Computed values

Calculations on the point defect V_Nb^0 in orthorhombic RhNbP [Pnma, orthorhombic] (supercell size: 24 atoms) with HSE06 hybrid DFT yield a D(E) averaged from about 0.4 eV below to about 0.4 eV above E_F of 0.344 states/eV per atom.

Calculations on the point defect Au_Ir (site 2 of 3) in orthorhombic Ir4La2MgSi3 [C222, orthorhombic] (1 of 12 replaced) with SG4 yield a D(E) averaged from about 0.4 eV below to about 0.4 eV above E_F of 0.571 states/eV per atom.